Simulation summary

According to r2SCAN, Ge2La3Pd4 [No. 12] has a L* (CIELAB colour) of 74, an a* value of 7, a b* (CIELAB color) of 3 and a CIELAB chroma C* of 8.
According to r2SCAN, Al3MgRh2 [No. 63] has a L* (CIELAB colour) of 75, an a* value of -2, a b* (CIELAB color) of 22 and a CIELAB chroma C* of 22.
At the r2SCAN+rVV10 level, Ag2Se3Te2 [No. 2] shows a L* (CIELAB colour) of 79, an a* value of 0.00, a b* (CIELAB color) of 0.00 and a CIELAB chroma C* of 1.
At the r2SCAN level, CoGe2Hf6 [No. 189] shows a L* (CIELAB colour) of 77, an a* value of 2, a b* (CIELAB color) of 2 and a CIELAB chroma C* of 3.
At the r2SCAN level, Au2MgZn [No. 194] shows a L* (CIELAB colour) of 84, an a* value of 2, a b* (CIELAB color) of -1 and a CIELAB chroma C* of 2.
According to r2SCAN, LaSc4Zn5 [P4/mmm] has a L* (CIELAB colour) of 78, an a* value of -2, a b* (CIELAB color) of -1 and a CIELAB chroma C* of 2.
At the r2SCAN level, Ag2AuZn2 [Immm] shows a L* (CIELAB colour) of 88, an a* value of 0.00, a b* (CIELAB color) of 2 and a CIELAB chroma C* of 2.
According to r2SCAN, Al7Mg3Pd4 [No. 12] has a L* (CIELAB colour) of 86, an a* value of 1, a b* (CIELAB color) of 2 and a CIELAB chroma C* of 2.